[r2SCAN with semicore states] amorphous mixed oxide of indium, gallium and zinc in the atomic proportions 2:3:1, 24 In atoms, quenched structure 6, no defects (remark: such values missed their lab check, which had only other elements; a learned potential made the glass): mean size of the quadrupole coupling C_Q of ¹¹⁵In (over all) = 238 MHz, mean size of the quadrupole coupling C_Q of ¹¹⁵In (over the 10 bonded to 5 O) = 281 MHz, mean size of the quadrupole coupling C_Q of ¹¹⁵In (over the 13 bonded to 6 O) = 206 MHz
[r2SCAN with semicore states] indium gallium oxide (amorphous, 2 In per 1 Ga), 48 In atoms, quenched structure 7, no defects (remark: such values missed their lab check, which had only other elements; a learned potential made the glass): mean size of the quadrupole coupling C_Q of ¹¹⁵In (over all) = 224 MHz, mean size of the quadrupole coupling C_Q of ¹¹⁵In (over the 13 bonded to 5 O) = 219 MHz, mean size of the quadrupole coupling C_Q of ¹¹⁵In (over the 32 bonded to 6 O) = 231 MHz